MoOBr3(ads) → MoBr3(ads) + O(ads) on hexagonal MoSi2(10-11) (Si termination); RPBE//rev-vdW-DF2 (remark: the surface itself rearranges; further bonds break past the saddle); forward activation barrier from the adsorbed reactant: 0.56 eV
the reaction RuCl4* → RuCl3* + Cl* on Ru(0001) precovered with 5.9 Cl per nm², 1.02 nm² cell; r²SCAN+rVV10//rev-vdW-DF2 (remark: the same calculation in rev-vdW-DF2 missed its lab check on clean surfaces' barriers; an adsorbed state may be short-lived; the barrier may be too high, as the path starts above the reactants' lowest state; only an estimate, as no saddle converged; may be bound too weakly, as this method favours another spin); forward activation barrier from the adsorbed reactant: 0.55 eV
the reaction Si2H6* → SiH3SiH2* + H* on Ir(211) precovered with 1.6 acac per nm², 1.82 nm² cell, acac: acetylacetonate; RPBE//rev-vdW-DF2 (remark: it may split as it lands; the layer has a lower arrangement that the search missed; the search may have missed a lower arrangement of the layer; the saddle is mainly another motion than the bond's breaking; a reactant or product has no intact minimum; the reactant is unbound in this method, so this means little); forward activation barrier from the adsorbed reactant: 0.18 eV
dissociation of adsorbed BH2I into adsorbed BHI and H on Mo(111); optB88-vdW//rev-vdW-DF2 (remark: the same calculation in rev-vdW-DF2 missed its lab check; the path may rise further; only an estimate, as no saddle converged; a reactant or product has no intact minimum; further bonds break past the saddle); forward activation barrier from the adsorbed reactant: 0.02 eV
ligand dissociation step on Rh(100) (SiHOC(CF3)(CHC(CF3)(O))* → hfac* + SiH*), hfac: hexafluoroacetylacetonate; rev-vdW-DF2 (remark: this method missed its lab check); forward activation barrier from the adsorbed reactant: 0.32 eV
Si2Cl6* → SiCl2SiCl3* + Cl* on NiSi(111), Ni/Si termination, 1.9 OCH(CH3)CH2NMe2 per nm² precoverage, 1.54 nm² cell, dmap: 1-dimethylamino-2-propoxide; RPBE//rev-vdW-DF2 (remark: the layer has a lower arrangement that the search missed; the saddle is mainly another motion than the bond's breaking; the reactant is unbound in this method, so this means little); forward activation barrier from the adsorbed reactant: 1.36 eV
AlH(N(CH3)3)* → AlH* + N(CH3)3* on the Al-terminated NiAl(100) surface; RPBE//rev-vdW-DF2 (remark: only an estimate, as no saddle converged); forward activation barrier from the adsorbed reactant: 0.83 eV
the reaction Co(iPr-amd)2* → Co(iPr-amd)* + iPr-amd* on Si-terminated CoSi2(111) precovered with 6.1 Co per nm², 1.49 nm² cell, iPr-amd: N,N'-diisopropylacetamidinate; RPBE//rev-vdW-DF2 (remark: the program warned about an electronic state; DFT didn't follow the whole path; may be bound too weakly, as this method favours another spin; the reactant is unbound in this method, so this means little); forward activation barrier from the adsorbed reactant: 0.23 eV